a-In-Ga-O (cation ratio In:Ga = 1:2), O atom (bonded to 3 Ga; to 4 Ga without the defect; 2.96 Å from the defect) at interstitial H (charge +1; as a hydroxyl; nearest metals Ga at 2.5 Å, Ga at 2.6 Å, In at 2.7 Å, Ga at 2.7 Å and In at 2.9 Å)
functional: DFT-r2SCAN
remark: not checked against measurements; a learned potential made the glass; includes a lasting rearrangement of the glass; without the cell's charged background, about 0.2 eV higher per unit of positive charge; with the core hole its sign may differ
initial-state O 1s binding-energy shift (relative to its element's mean in the defect-free film): 0.18 eV
initial-state O 1s binding-energy shift (relative to the same atom without the defect): 0.17 eV

pristine Cu2O(111), ordered monolayer of the phosphonic acid C11H25O4P (R-PO(OH)2 → RPO3H* + H*, R = 11-hydroxyundecyl, H* on a surface anion), 4.84 molecules per nm², 3 per cell
functional: optB88-vdW on rev-vdW-DF2 geometries
remark: this kind of calculation missed its lab check; such changes were mostly too negative; a non-stoichiometric surface may be more stable; not every molecule is bonded to the surface; protons moved, so the layer isn't quite the equation's product; includes a rearrangement of the surface
change in work function on coating (the step in the vacuum level, with no band bending): -0.10 eV

OH-terminated amorphous SiO2 (4.1 OH nm⁻²), (cyclopentadienyl)tris(dimethylamido)hafnium adsorbed on a full inhibitor layer of 1,2,4-triazole (bound by triazole + OH* → C2H2N3* + H2O; 3.4 per nm²), 1.45 nm² cell
functional: transition-state theory on rev-vdW-DF2//r2SCAN+rVV10
remark: not checked against measurements; one patch of a glass that a learned potential made; the slab has a lower form; with estimated vibrations
Arrhenius activation energy of molecular desorption (250 °C): 0.67 eV
log10 of the rate constant of molecular desorption in s⁻¹ (150 °C): 11.1
log10 of the rate constant of molecular desorption in s⁻¹ (250 °C): 12.7

2H-AlN, phosphorus dopant on an aluminum site (PAl), in its lowest form at each charge
functional: DFT-HSE06
remark: not checked against measurements
transition level above the valence band top at a hydrostatic volume change of -1.5% (+2/0): 4.101 eV
transition level above the valence band top at a hydrostatic volume change of +1.5% (+2/0): 3.946 eV
transition level above the valence band top at -2% biaxial strain in the (001) plane (+2/0): 4.190 eV
transition level above the valence band top at +2% biaxial strain in the (001) plane (+2/0): 3.843 eV
transition level above the valence band top at -1% strain under uniaxial stress along [100] in the most favourable orientation (+2/0): 4.057 eV
transition level above the valence band top at +1% strain under uniaxial stress along [100] in the most favourable orientation (+2/0): 3.988 eV